Calculated properties

With r2SCAN, we obtain for an O atom (neighbours Ga at 1.85 Å (which has 4 O), Zn at 1.90 Å (4 O), Ga at 2.09 Å (5 O); 3.48 Å from the defect) at an O vacancy (charge +2; the missing O was bonded to 3 Ga; nearest metals Ga at 1.7 Å, Ga at 1.9 Å, Zn at 3.1 Å, Zn at 3.3 Å and Ga at 3.4 Å) in amorphous In-Ga-Zn oxide (In:Ga:Zn = 1:3:2) (remark: such values missed their lab check; a learned potential made the glass; includes a lasting rearrangement of the glass) a C_Q(¹⁷O) of 4.13 MHz and an electric-field-gradient (EFG) asymmetry η of 0.23. Calculations on an O atom (bonded to 1 In and 2 Ga; 3.89 Å from the defect) at interstitial H (charge +1; as a hydroxyl; nearest metals Ga at 2.5 Å, In at 2.6 Å, In at 2.8 Å, Zn at 2.8 Å and Ga at 2.8 Å) in amorphous InGaZnO4 with HSE06 on r2SCAN geometries (remark: such values missed their lab check; a learned potential made the glass) yield a C_Q(¹⁷O) of 5.17 MHz. Calculations on an O atom (bonded to 4 In; 3.53 Å from the defect) at interstitial H (charge -1; as a hydroxyl; nearest metals In at 2.6 Å, Ga at 2.8 Å, Ga at 2.8 Å, In at 2.9 Å and Ga at 3.0 Å) in amorphous In-Ga-O with In:Ga = 3:1 with HSE06 on r2SCAN geometries (remark: such values missed their lab check; a learned potential made the glass; it may ionize in a larger cell; metals trap two of the electrons, and in HSE06 such forms are almost never as stable as charge +1) yield a C_Q(¹⁷O) of -2.37 MHz. With LAK on r2SCAN geometries, we obtain for an O atom (bonded to 1 In and 2 Ga at 1.86 to 2.10 Å) in amorphous In-Ga-O with In:Ga = 1:2 (pristine, quenched model 1) (remark: such values missed their lab check; a learned potential made the glass) a C_Q(¹⁷O) of 5.93 MHz. With LAK on r2SCAN geometries, we obtain for an O atom (bonded to 1 In and 2 Zn; to 1 In and 3 Zn without the defect; 2.16 Å from the defect) at an O vacancy (charge +2; the missing O was bonded to 4 Zn; nearest metals Zn at 1.9 Å, Zn at 2.3 Å, Zn at 2.3 Å, Zn at 2.6 Å and Zn at 3.1 Å) in amorphous In-Zn-O with In:Zn = 1:5 (remark: such values missed their lab check; a learned potential made the glass) a C_Q(¹⁷O) of 3.25 MHz. With LAK on r2SCAN geometries, we obtain for an O atom (bonded to 1 In, 1 Ga and 1 Zn; to 2 In and 1 Zn without the defect; 3.89 Å from the defect) at an O vacancy holding one H (charge -1; as H on metal; the missing O was bonded to 1 In, 1 Ga and 1 Zn; nearest metals Zn at 1.9 Å, In at 2.2 Å, Ga at 2.4 Å, Ga at 3.0 Å and Ga at 3.4 Å) in non-crystalline In–Ga–Zn oxide with [In]:[Ga]:[Zn] = 2:1:1 (remark: such values missed their lab check; a learned potential made the glass; metals trap two of the electrons, and in HSE06 such forms are almost never as stable as charge +1; includes a lasting rearrangement of the glass) a C_Q(¹⁷O) of 3.94 MHz. With LAK on r2SCAN geometries, we obtain for an O atom (bonded to 2 In and 2 Zn; to 3 In and 1 Zn without the defect; 2.74 Å from the defect) at interstitial H (charge -1; as a hydroxyl; nearest metals Zn at 2.7 Å, In at 2.8 Å, In at 2.8 Å, In at 2.8 Å and Zn at 2.9 Å) in non-crystalline In–Ga–Zn oxide with [In]:[Ga]:[Zn] = 5:1:3 (remark: such values missed their lab check; a learned potential made the glass; it may ionize in a larger cell; metals trap two of the electrons, and in HSE06 such forms are almost never as stable as charge +1; includes a lasting rearrangement of the glass; the sign means little, as η is near 1) a C_Q(¹⁷O) of 1.64 MHz. With r2SCAN, we obtain for an O atom (bonded to 1 Ga and 3 Zn at 1.85 to 2.12 Å) in amorphous Ga-Zn-O with Ga:Zn = 1:5 (pristine, quenched model 2) (remark: such values missed their lab check; a learned potential made the glass) a C_Q(¹⁷O) of -3.87 MHz and an electric-field-gradient (EFG) asymmetry η of 0.30. With HSE06 on r2SCAN geometries, we obtain for an O atom (bonded to 1 In, 1 Ga and 2 Zn at 1.87 to 2.20 Å) in non-crystalline In–Ga–Zn oxide with [In]:[Ga]:[Zn] = 4:2:3 (pristine, quenched model 4) (remark: such values missed their lab check; a learned potential made the glass; the sign means little, as η is near 1) a C_Q(¹⁷O) of 2.22 MHz. Calculations on an O atom (bonded to 3 In at 2.06 to 2.14 Å) in amorphous In-Ga-O with In:Ga = 1:1 (pristine, quenched model 4) with HSE06 on r2SCAN geometries (remark: such values missed their lab check; a learned potential made the glass) yield a C_Q(¹⁷O) of 4.26 MHz. With r2SCAN, we obtain for an O atom (bonded to 2 In and 2 Zn; 2.76 Å from the defect) at an O vacancy holding two H (charge 0; as two H on metals; the missing O was bonded to 2 In and 2 Zn; nearest metals In at 2.1 Å, Zn at 2.2 Å, Zn at 2.3 Å, In at 2.3 Å and Zn at 3.3 Å) in amorphous In-Zn-O with In:Zn = 2:1 (remark: such values missed their lab check; a learned potential made the glass; the sign means little, as η is near 1) a C_Q(¹⁷O) of 1.52 MHz and an electric-field-gradient (EFG) asymmetry η of 0.91. Calculations on an O atom (bonded to 2 In and 1 Ga at 1.89 to 2.09 Å) in non-crystalline In–Ga–Zn oxide with [In]:[Ga]:[Zn] = 2:2:1 (pristine, quenched model 2) with r2SCAN with semicore states (remark: such values missed their lab check; a learned potential made the glass) yield a C_Q(¹⁷O) of 6.02 MHz. With HSE06 on r2SCAN geometries, we obtain for an O atom (bonded to 1 In, 1 Ga and 1 Zn; 3.41 Å from the defect) at an O vacancy (charge +2; the missing O was bonded to 2 In and 2 Zn; nearest metals In at 2.0 Å, Zn at 2.4 Å, In at 2.5 Å, Zn at 3.2 Å and Zn at 3.3 Å) in non-crystalline In–Ga–Zn oxide with [In]:[Ga]:[Zn] = 1:1:2 (remark: such values missed their lab check; a learned potential made the glass; includes a lasting rearrangement of the glass) a C_Q(¹⁷O) of 5.89 MHz. Calculations on an O atom (bonded to 3 In and 1 Ga; 2.57 Å from the defect) at an O vacancy holding one H (charge +1; as H on metal; the missing O was bonded to 2 In and 2 Ga; nearest metals In at 2.0 Å, Ga at 2.3 Å, In at 2.3 Å, Ga at 2.4 Å and In at 2.9 Å) in non-crystalline In–Ga–Zn oxide with [In]:[Ga]:[Zn] = 3:2:1 with r2SCAN (remark: such values missed their lab check; a learned potential made the glass; the sign means little, as η is near 1) yield a C_Q(¹⁷O) of 1.69 MHz and an electric-field-gradient (EFG) asymmetry η of 0.92. With r2SCAN, we obtain for an O atom (bonded to 3 In and 1 Ga; 3.86 Å from the defect) at an O vacancy (charge +2; the missing O was bonded to 2 In and 2 Zn; nearest metals In at 2.5 Å, Zn at 2.6 Å, Zn at 2.6 Å, Zn at 2.6 Å and In at 2.7 Å) in non-crystalline In–Ga–Zn oxide with [In]:[Ga]:[Zn] = 5:1:6 (remark: such values missed their lab check; a learned potential made the glass; the sign means little, as η is near 1) a C_Q(¹⁷O) of -2.00 MHz and an electric-field-gradient (EFG) asymmetry η of 0.90. Calculations on an O atom (bonded to 3 Ga; 2.69 Å from the defect) at an O vacancy holding one H (charge +1; as H on metal; the missing O was bonded to 2 Ga and 2 Zn; nearest metals Ga at 1.9 Å, Zn at 2.0 Å, Zn at 2.3 Å, Ga at 2.4 Å and Ga at 3.2 Å) in amorphous Ga-Zn-O with Ga:Zn = 5:1 with r2SCAN (remark: such values missed their lab check; a learned potential made the glass) yield a C_Q(¹⁷O) of 6.39 MHz and an electric-field-gradient (EFG) asymmetry η of 0.08.